First-principles data

With r2SCAN, we obtain for orthorhombic MgB4 (magnesium boride) (Pnma, #62) a mean electron effective mass of 0.44 m_e.

With PET-MAD-S 1.6 (machine-learned potential), we obtain for cubic Li3Sn intermetallic (Fm-3m, #225) a volume of 17.6 Å³/atom.

Calculations on SiSn (P63mc) (+3% biaxial strain in the (0001) plane) with LDA yield a lowest optical phonon at the zone centre (negative if imaginary) of 46.60 cm⁻¹.

Calculations on trigonal SrLaPt2P2 (strontium lanthanum platinum phosphide) (P-3m1, #164) (biaxial ε_∥ = +2%, (0001) plane) with PBEsol yield a volume of 21.6 Å³/atom.